Calculated properties

Q: What does r2SCAN meta-GGA give for LaYO3 in Cm?
A: The net magnetic moment μ is 0.00 μB per atom.